Relaxed structures from a DFT study of Rh(acac)(cod) adsorbed on Rh(100)

They can include metastable forms and reference structures, such as a clean host or a free molecule. Learned potentials proposed many of the starting structures, and made any amorphous part.

A slab (C13H19O2Rh126), relaxed in rev-vdW-DF2 with the first 75 atoms held:
160
Lattice="13.4753 0 0 0 13.4753 0 0 0 27.5" pbc="T T F"
Rh 0 0 6
Rh 2.695 0 6
Rh 5.39 0 6
Rh 8.085 0 6
Rh 10.78 0 6
Rh 0 2.695 6
Rh 2.695 2.695 6
Rh 5.39 2.695 6
Rh 8.085 2.695 6
Rh 10.78 2.695 6
Rh 0 5.39 6
Rh 2.695 5.39 6
Rh 5.39 5.39 6
Rh 8.085 5.39 6
Rh 10.78 5.39 6
Rh 0 8.085 6
Rh 2.695 8.085 6
Rh 5.39 8.085 6
Rh 8.085 8.085 6
Rh 10.78 8.085 6
Rh 0 10.78 6
Rh 2.695 10.78 6
Rh 5.39 10.78 6
Rh 8.085 10.78 6
Rh 10.78 10.78 6
Rh 1.348 1.348 7.906
Rh 4.043 1.348 7.906
Rh 6.738 1.348 7.906
Rh 9.433 1.348 7.906
Rh 12.128 1.348 7.906
Rh 1.348 4.043 7.906
Rh 4.043 4.043 7.906
Rh 6.738 4.043 7.906
Rh 9.433 4.043 7.906
Rh 12.128 4.043 7.906
Rh 1.348 6.738 7.906
Rh 4.043 6.738 7.906
Rh 6.738 6.738 7.906
Rh 9.433 6.738 7.906
Rh 12.128 6.738 7.906
Rh 1.348 9.433 7.906
Rh 4.043 9.433 7.906
Rh 6.738 9.433 7.906
Rh 9.433 9.433 7.906
Rh 12.128 9.433 7.906
Rh 1.348 12.128 7.906
Rh 4.043 12.128 7.906
Rh 6.738 12.128 7.906
Rh 9.433 12.128 7.906
Rh 12.128 12.128 7.906
Rh 0 0 9.811
Rh 2.695 0 9.811
Rh 5.39 0 9.811
Rh 8.085 0 9.811
Rh 10.78 0 9.811
Rh 0 2.695 9.811
Rh 2.695 2.695 9.811
Rh 5.39 2.695 9.811
Rh 8.085 2.695 9.811
Rh 10.78 2.695 9.811
Rh 0 5.39 9.811
Rh 2.695 5.39 9.811
Rh 5.39 5.39 9.811
Rh 8.085 5.39 9.811
Rh 10.78 5.39 9.811
Rh 0 8.085 9.811
Rh 2.695 8.085 9.811
Rh 5.39 8.085 9.811
Rh 8.085 8.085 9.811
Rh 10.78 8.085 9.811
Rh 0 10.78 9.811
Rh 2.695 10.78 9.811
Rh 5.39 10.78 9.811
Rh 8.085 10.78 9.811
Rh 10.78 10.78 9.811
Rh 1.352 1.347 11.724
Rh 6.736 1.347 11.726
Rh 12.136 1.348 11.719
Rh 4.046 1.352 11.723
Rh 9.431 1.351 11.717
Rh 1.352 4.046 11.726
Rh 4.044 4.044 11.729
Rh 6.736 4.046 11.728
Rh 9.431 4.036 11.72
Rh 12.133 4.039 11.716
Rh 1.333 6.75 11.745
Rh 4.043 6.737 11.726
Rh 9.428 6.731 11.72
Rh 12.133 6.748 11.73
Rh 1.329 9.437 11.749
Rh 4.045 9.433 11.714
Rh 6.742 9.429 11.736
Rh 9.427 9.434 11.722
Rh 4.05 12.131 11.718
Rh 6.748 12.12 11.74
Rh 9.427 12.131 11.717
Rh 12.132 12.108 11.75
Rh 6.752 6.752 11.751
Rh 12.117 9.442 11.772
Rh 1.338 12.112 11.755
Rh 0.004 0.014 13.544
Rh 2.709 0.011 13.546
Rh 8.087 0.02 13.548
Rh 10.783 0.028 13.532
Rh 10.782 2.691 13.549
Rh 10.791 5.351 13.534
Rh 2.747 10.783 13.542
Rh 5.388 10.779 13.548
Rh 0.001 2.701 13.554
Rh 2.694 2.696 13.554
Rh 5.394 2.695 13.555
Rh 8.087 2.692 13.556
Rh 0.006 5.382 13.554
Rh 2.696 5.388 13.556
Rh 5.389 5.395 13.556
Rh 8.088 5.364 13.551
Rh 10.778 8.018 13.567
Rh 2.712 8.072 13.553
Rh 5.378 8.089 13.552
Rh 13.462 8.092 13.61
Rh 8.094 10.799 13.639
Rh 10.779 10.844 13.606
Rh 5.393 13.47 13.554
Rh 8.092 8.052 13.684
Rh 0.118 10.787 13.798
O 10.336 7.955 15.566
H 1.957 8.366 15.639
C 8.27 9.315 15.626
Rh 11.973 9.515 15.561
C 8.838 10.662 15.648
O 10.182 10.854 15.588
C 8.982 8.05 15.674
H 1.163 12.251 15.652
C 0.741 11.234 15.805
H 12.272 12.085 15.918
H 7.26 9.267 16.041
H 2.75 10.484 16.032
H 8.74 5.956 16.128
H 13.404 7.304 16.172
H 8.44 12.71 16.194
C 12.853 11.255 16.354
C 8.401 6.934 16.514
H 7.303 6.955 16.515
C 0.026 8.34 16.535
C 1.459 8.828 16.528
C 1.751 10.339 16.495
H 7.06 11.605 16.476
C 8.153 11.696 16.518
H 1.981 8.382 17.398
C 12.537 8.752 17.493
H 1.862 10.725 17.529
H 8.766 7.031 17.553
H 8.486 11.567 17.565
H 11.745 8.039 17.744
C 12.586 11.213 17.865
H 11.527 11.48 18.001
H 13.179 12.01 18.357
C 12.833 9.841 18.502
H 0.4 9.747 18.852
H 12.196 9.719 19.39

A slab (C13H19O2Rh126), relaxed in rev-vdW-DF2 with the first 75 atoms held:
160
Lattice="13.4753 0 0 0 13.4753 0 0 0 27.5" pbc="T T F"
Rh 0 0 6
Rh 2.695 0 6
Rh 5.39 0 6
Rh 8.085 0 6
Rh 10.78 0 6
Rh 0 2.695 6
Rh 2.695 2.695 6
Rh 5.39 2.695 6
Rh 8.085 2.695 6
Rh 10.78 2.695 6
Rh 0 5.39 6
Rh 2.695 5.39 6
Rh 5.39 5.39 6
Rh 8.085 5.39 6
Rh 10.78 5.39 6
Rh 0 8.085 6
Rh 2.695 8.085 6
Rh 5.39 8.085 6
Rh 8.085 8.085 6
Rh 10.78 8.085 6
Rh 0 10.78 6
Rh 2.695 10.78 6
Rh 5.39 10.78 6
Rh 8.085 10.78 6
Rh 10.78 10.78 6
Rh 1.348 1.348 7.906
Rh 4.043 1.348 7.906
Rh 6.738 1.348 7.906
Rh 9.433 1.348 7.906
Rh 12.128 1.348 7.906
Rh 1.348 4.043 7.906
Rh 4.043 4.043 7.906
Rh 6.738 4.043 7.906
Rh 9.433 4.043 7.906
Rh 12.128 4.043 7.906
Rh 1.348 6.738 7.906
Rh 4.043 6.738 7.906
Rh 6.738 6.738 7.906
Rh 9.433 6.738 7.906
Rh 12.128 6.738 7.906
Rh 1.348 9.433 7.906
Rh 4.043 9.433 7.906
Rh 6.738 9.433 7.906
Rh 9.433 9.433 7.906
Rh 12.128 9.433 7.906
Rh 1.348 12.128 7.906
Rh 4.043 12.128 7.906
Rh 6.738 12.128 7.906
Rh 9.433 12.128 7.906
Rh 12.128 12.128 7.906
Rh 0 0 9.811
Rh 2.695 0 9.811
Rh 5.39 0 9.811
Rh 8.085 0 9.811
Rh 10.78 0 9.811
Rh 0 2.695 9.811
Rh 2.695 2.695 9.811
Rh 5.39 2.695 9.811
Rh 8.085 2.695 9.811
Rh 10.78 2.695 9.811
Rh 0 5.39 9.811
Rh 2.695 5.39 9.811
Rh 5.39 5.39 9.811
Rh 8.085 5.39 9.811
Rh 10.78 5.39 9.811
Rh 0 8.085 9.811
Rh 2.695 8.085 9.811
Rh 5.39 8.085 9.811
Rh 8.085 8.085 9.811
Rh 10.78 8.085 9.811
Rh 0 10.78 9.811
Rh 2.695 10.78 9.811
Rh 5.39 10.78 9.811
Rh 8.085 10.78 9.811
Rh 10.78 10.78 9.811
Rh 1.349 1.349 11.731
Rh 4.041 1.343 11.729
Rh 12.134 1.348 11.727
Rh 6.736 1.351 11.72
Rh 9.438 1.351 11.716
Rh 1.348 4.039 11.728
Rh 4.039 4.042 11.726
Rh 6.735 4.037 11.719
Rh 9.437 4.043 11.72
Rh 12.132 4.045 11.726
Rh 1.347 6.733 11.72
Rh 4.047 6.744 11.739
Rh 6.731 6.735 11.728
Rh 9.424 6.748 11.746
Rh 12.115 6.749 11.748
Rh 1.347 9.438 11.713
Rh 4.043 9.437 11.735
Rh 6.734 9.433 11.727
Rh 12.119 9.437 11.733
Rh 1.354 12.133 11.725
Rh 6.736 12.13 11.727
Rh 9.435 12.118 11.73
Rh 12.12 12.123 11.74
Rh 9.427 9.412 11.775
Rh 4.059 12.113 11.752
Rh 8.098 0.032 13.535
Rh 5.388 5.366 13.548
Rh 8.087 5.354 13.541
Rh 10.786 5.367 13.549
Rh 0.035 8.091 13.54
Rh 2.68 8.086 13.544
Rh 0.003 0 13.557
Rh 5.394 0.024 13.551
Rh 10.786 0.013 13.554
Rh -0.001 2.697 13.558
Rh 2.699 2.695 13.556
Rh 5.391 2.695 13.557
Rh 8.086 2.694 13.551
Rh 10.778 2.691 13.552
Rh 0.001 5.393 13.556
Rh 2.691 5.394 13.554
Rh 8.088 8.023 13.634
Rh 5.371 8.062 13.629
Rh 0.016 10.788 13.551
Rh 2.683 10.778 13.552
Rh 8.103 10.831 13.577
Rh 10.794 10.8 13.591
Rh 2.696 13.472 13.558
Rh 10.805 8.111 13.661
Rh 5.403 10.807 13.686
H 11.384 7.348 15.305
O 7.408 7.93 15.579
C 6.072 8.146 15.64
C 5.536 9.506 15.619
O 7.647 10.808 15.574
C 6.279 10.75 15.668
Rh 9.201 9.339 15.784
H 12.305 10.926 15.913
H 4.526 9.58 16.029
C 11.008 8.139 16.058
H 13.061 8.764 16.092
H 6.12 12.846 16.147
H 5.622 6.107 16.183
H 9.391 6.769 16.312
H 10.134 11.752 16.422
C 5.361 7.128 16.509
H 4.27 7.246 16.463
H 4.639 11.903 16.503
C 5.737 11.879 16.516
C 12.148 8.917 16.699
C 9.898 7.622 16.783
C 11.864 10.426 16.799
C 10.389 10.761 16.823
H 5.695 7.247 17.557
H 6.081 11.754 17.56
H 12.36 8.478 17.688
C 9.47 10.183 17.743
H 12.372 10.864 17.68
H 8.559 10.751 17.955
C 9.662 7.738 18.269
H 8.616 7.441 18.45
H 10.289 6.999 18.805
C 9.884 9.164 18.79
H 10.938 9.32 19.066
H 9.298 9.317 19.708

A slab (C13H19O2Rh126), relaxed in rev-vdW-DF2 with the first 75 atoms held:
160
Lattice="13.4753 0 0 0 13.4753 0 0 0 27.5" pbc="T T F"
Rh 0 0 6
Rh 2.695 0 6
Rh 5.39 0 6
Rh 8.085 0 6
Rh 10.78 0 6
Rh 0 2.695 6
Rh 2.695 2.695 6
Rh 5.39 2.695 6
Rh 8.085 2.695 6
Rh 10.78 2.695 6
Rh 0 5.39 6
Rh 2.695 5.39 6
Rh 5.39 5.39 6
Rh 8.085 5.39 6
Rh 10.78 5.39 6
Rh 0 8.085 6
Rh 2.695 8.085 6
Rh 5.39 8.085 6
Rh 8.085 8.085 6
Rh 10.78 8.085 6
Rh 0 10.78 6
Rh 2.695 10.78 6
Rh 5.39 10.78 6
Rh 8.085 10.78 6
Rh 10.78 10.78 6
Rh 1.348 1.348 7.906
Rh 4.043 1.348 7.906
Rh 6.738 1.348 7.906
Rh 9.433 1.348 7.906
Rh 12.128 1.348 7.906
Rh 1.348 4.043 7.906
Rh 4.043 4.043 7.906
Rh 6.738 4.043 7.906
Rh 9.433 4.043 7.906
Rh 12.128 4.043 7.906
Rh 1.348 6.738 7.906
Rh 4.043 6.738 7.906
Rh 6.738 6.738 7.906
Rh 9.433 6.738 7.906
Rh 12.128 6.738 7.906
Rh 1.348 9.433 7.906
Rh 4.043 9.433 7.906
Rh 6.738 9.433 7.906
Rh 9.433 9.433 7.906
Rh 12.128 9.433 7.906
Rh 1.348 12.128 7.906
Rh 4.043 12.128 7.906
Rh 6.738 12.128 7.906
Rh 9.433 12.128 7.906
Rh 12.128 12.128 7.906
Rh 0 0 9.811
Rh 2.695 0 9.811
Rh 5.39 0 9.811
Rh 8.085 0 9.811
Rh 10.78 0 9.811
Rh 0 2.695 9.811
Rh 2.695 2.695 9.811
Rh 5.39 2.695 9.811
Rh 8.085 2.695 9.811
Rh 10.78 2.695 9.811
Rh 0 5.39 9.811
Rh 2.695 5.39 9.811
Rh 5.39 5.39 9.811
Rh 8.085 5.39 9.811
Rh 10.78 5.39 9.811
Rh 0 8.085 9.811
Rh 2.695 8.085 9.811
Rh 5.39 8.085 9.811
Rh 8.085 8.085 9.811
Rh 10.78 8.085 9.811
Rh 0 10.78 9.811
Rh 2.695 10.78 9.811
Rh 5.39 10.78 9.811
Rh 8.085 10.78 9.811
Rh 10.78 10.78 9.811
Rh 1.352 1.343 11.724
Rh 4.043 1.347 11.731
Rh 6.734 1.346 11.727
Rh 9.429 1.347 11.719
Rh 12.132 1.348 11.713
Rh 4.042 4.037 11.728
Rh 6.739 4.038 11.726
Rh 1.342 4.052 11.742
Rh 9.442 4.055 11.746
Rh 12.132 4.053 11.739
Rh 1.338 6.735 11.729
Rh 4.045 6.732 11.717
Rh 6.738 6.734 11.72
Rh 9.441 6.745 11.745
Rh 1.351 9.436 11.724
Rh 4.047 9.434 11.72
Rh 6.734 9.435 11.72
Rh 9.432 9.436 11.732
Rh 12.126 9.436 11.725
Rh 1.335 12.114 11.749
Rh 4.04 12.13 11.729
Rh 6.739 12.131 11.727
Rh 9.441 12.12 11.741
Rh 12.132 12.127 11.736
Rh 12.107 6.741 11.775
Rh 10.782 0.012 13.544
Rh 10.778 2.657 13.537
Rh 2.727 8.074 13.534
Rh 8.049 8.082 13.542
Rh 2.719 10.777 13.55
Rh 8.061 10.781 13.549
Rh 2.692 0 13.557
Rh 8.089 0.003 13.554
Rh 13.473 0.015 13.552
Rh 0.009 2.682 13.55
Rh 2.695 2.693 13.558
Rh 5.391 2.695 13.558
Rh 8.085 2.693 13.555
Rh 0.019 5.376 13.604
Rh 2.707 5.385 13.557
Rh 5.385 5.392 13.552
Rh 8.06 5.384 13.551
Rh 0.051 8.068 13.566
Rh 5.389 8.084 13.552
Rh 10.723 8.076 13.633
Rh 5.39 10.78 13.557
Rh 10.756 10.795 13.642
Rh 5.39 13.472 13.556
Rh 10.798 5.378 13.664
Rh 0.026 10.771 13.673
H 10.026 4.859 15.305
O 0.044 8.549 15.547
H 11.934 3.32 15.628
O 10.639 8.716 15.586
C 13.435 9.917 15.647
C 10.825 10.058 15.649
C 12.169 10.627 15.615
Rh 12.088 6.972 15.824
C 10.901 5.159 16.01
H 12.225 11.638 16.028
H 2.048 10.105 16.151
H 8.775 10.471 16.176
C 11.7 3.966 16.5
H 0.97 5.916 16.506
C 1.072 10.477 16.507
C 9.789 10.744 16.514
H 1.083 11.575 16.486
H 9.89 11.837 16.483
H 9.622 6.786 16.616
H 0.347 3.697 16.828
C 10.48 6.174 16.92
C 13.451 5.801 16.954
H 11.063 3.349 17.162
C 13.023 4.359 17.195
H 0.939 10.141 17.552
H 9.903 10.399 17.559
C 12.999 6.903 17.741
H 0.215 7.749 17.812
H 12.948 4.186 18.282
C 10.724 6.051 18.417
H 10.841 4.989 18.683
C 11.964 6.851 18.839
H 9.837 6.413 18.958
H 11.669 7.887 19.068
H 12.402 6.442 19.771

A slab (C13H19O2Rh126), relaxed in rev-vdW-DF2 with the first 75 atoms held:
160
Lattice="13.4753 0 0 0 13.4753 0 0 0 27.5" pbc="T T F"
Rh 0 0 6
Rh 2.695 0 6
Rh 5.39 0 6
Rh 8.085 0 6
Rh 10.78 0 6
Rh 0 2.695 6
Rh 2.695 2.695 6
Rh 5.39 2.695 6
Rh 8.085 2.695 6
Rh 10.78 2.695 6
Rh 0 5.39 6
Rh 2.695 5.39 6
Rh 5.39 5.39 6
Rh 8.085 5.39 6
Rh 10.78 5.39 6
Rh 0 8.085 6
Rh 2.695 8.085 6
Rh 5.39 8.085 6
Rh 8.085 8.085 6
Rh 10.78 8.085 6
Rh 0 10.78 6
Rh 2.695 10.78 6
Rh 5.39 10.78 6
Rh 8.085 10.78 6
Rh 10.78 10.78 6
Rh 1.348 1.348 7.906
Rh 4.043 1.348 7.906
Rh 6.738 1.348 7.906
Rh 9.433 1.348 7.906
Rh 12.128 1.348 7.906
Rh 1.348 4.043 7.906
Rh 4.043 4.043 7.906
Rh 6.738 4.043 7.906
Rh 9.433 4.043 7.906
Rh 12.128 4.043 7.906
Rh 1.348 6.738 7.906
Rh 4.043 6.738 7.906
Rh 6.738 6.738 7.906
Rh 9.433 6.738 7.906
Rh 12.128 6.738 7.906
Rh 1.348 9.433 7.906
Rh 4.043 9.433 7.906
Rh 6.738 9.433 7.906
Rh 9.433 9.433 7.906
Rh 12.128 9.433 7.906
Rh 1.348 12.128 7.906
Rh 4.043 12.128 7.906
Rh 6.738 12.128 7.906
Rh 9.433 12.128 7.906
Rh 12.128 12.128 7.906
Rh 0 0 9.811
Rh 2.695 0 9.811
Rh 5.39 0 9.811
Rh 8.085 0 9.811
Rh 10.78 0 9.811
Rh 0 2.695 9.811
Rh 2.695 2.695 9.811
Rh 5.39 2.695 9.811
Rh 8.085 2.695 9.811
Rh 10.78 2.695 9.811
Rh 0 5.39 9.811
Rh 2.695 5.39 9.811
Rh 5.39 5.39 9.811
Rh 8.085 5.39 9.811
Rh 10.78 5.39 9.811
Rh 0 8.085 9.811
Rh 2.695 8.085 9.811
Rh 5.39 8.085 9.811
Rh 8.085 8.085 9.811
Rh 10.78 8.085 9.811
Rh 0 10.78 9.811
Rh 2.695 10.78 9.811
Rh 5.39 10.78 9.811
Rh 8.085 10.78 9.811
Rh 10.78 10.78 9.811
Rh 4.059 1.336 11.747
Rh 6.744 1.344 11.736
Rh 9.427 1.341 11.742
Rh 12.12 1.342 11.746
Rh 1.354 1.35 11.725
Rh 1.349 4.047 11.73
Rh 4.04 4.04 11.726
Rh 6.737 4.044 11.718
Rh 9.438 4.049 11.719
Rh 12.132 4.045 11.724
Rh 1.348 6.734 11.73
Rh 4.039 6.739 11.725
Rh 6.736 6.734 11.717
Rh 9.438 6.734 11.719
Rh 12.131 6.742 11.726
Rh 1.349 9.43 11.725
Rh 4.052 9.441 11.741
Rh 6.74 9.432 11.727
Rh 9.431 9.441 11.742
Rh 1.352 12.129 11.717
Rh 4.046 12.13 11.732
Rh 6.733 12.13 11.727
Rh 12.131 12.126 11.73
Rh 12.112 9.447 11.755
Rh 9.42 12.126 11.756
Rh 8.091 2.731 13.538
Rh 8.089 8.05 13.537
Rh 5.391 8.061 13.549
Rh 2.691 10.781 13.547
Rh 2.693 13.474 13.549
Rh 8.096 0.041 13.609
Rh 10.834 0.022 13.633
Rh 0.011 2.704 13.577
Rh 2.7 2.692 13.554
Rh 5.393 2.721 13.552
Rh 10.777 2.715 13.575
Rh 0.009 5.391 13.553
Rh 2.704 5.39 13.556
Rh 5.391 5.391 13.555
Rh 8.081 5.391 13.551
Rh 10.771 5.393 13.553
Rh 0.008 8.079 13.58
Rh 2.698 8.089 13.553
Rh 10.774 8.071 13.581
Rh 8.081 10.723 13.594
Rh 0.044 10.789 13.553
Rh 5.388 10.756 13.642
Rh 0.039 13.473 13.551
Rh 5.396 0.032 13.672
Rh 10.848 10.768 13.686
H 12.135 2.834 14.698
H 12.128 7.962 14.708
C 11.366 11.487 15.495
C 11.275 12.902 15.494
O 7.568 0.078 15.593
O 7.503 10.713 15.561
C 6.16 10.854 15.646
Rh 9.367 12.094 15.639
C 5.535 12.175 15.612
C 6.219 13.459 15.679
H 4.519 12.19 16.015
H 5.934 2.067 16.15
H 5.825 8.788 16.162
H 12.466 9.763 16.207
H 11.246 1.351 16.419
H 4.508 1.042 16.505
C 5.605 1.081 16.52
H 4.415 9.849 16.471
C 5.511 9.788 16.505
C 11.661 0.354 16.625
C 11.939 10.637 16.617
H 12.76 0.475 16.67
H 10.375 9.232 17.097
H 12.688 11.228 17.169
C 10.784 10.164 17.52
H 5.956 0.979 17.564
H 5.846 9.909 17.552
C 9.647 11.159 17.6
H 8.667 10.718 17.812
C 9.77 12.551 17.754
H 8.867 13.098 18.046
C 11.086 13.286 17.955
H 11.81 12.617 18.443
H 11.155 9.914 18.532
H 10.925 0.653 18.645
